DFT results

Within r2SCAN+rVV10, C14H12BrClOS (P1, #1) is found to have an electron effective mass of 13.00 m₀.
K2O9Si3Zr (P63/m, #176) was studied in r2SCAN with spin–orbit coupling, where its band gap E_g including spin-orbit coupling (r2SCAN) equals 5.63 eV.